DFT results

Y2Fe3Al (P63/mmc); DFT-PBEsol; lowest Γ-point phonon frequency excluding acoustic modes (imaginary reported as negative): 79.57 cm⁻¹
Pd8Cu (#139); PET-OMat-S (machine-learned potential); lowest Γ-point phonon frequency excluding acoustic modes (imaginary reported as negative): 111.3 cm⁻¹